Formula & Space group & Theory & Calculated band gap E$_{g}$ [eV] \\
\hline
FeSr$_{2}$O$_{3}$Br & P4/nmm, no. 129 & r2SCAN+U+rVV10 & 2.9 \\